Calculated properties

compound	space group	theory	result
L12 Pd₃Sn	-	r²SCAN	root-mean-square Fermi velocity 3.81 10⁵ m/s
Bi₂MnNiO₆	C2/c, #15	r2SCAN+U	free path beyond which half of the heat is carried at 300 K by the Boltzmann equation in r2SCAN+U 22.3 nm; share of the heat-carrying phonons' scattering that is by four-phonon collisions at 300 K by the Boltzmann equation in r2SCAN+U 14.7 %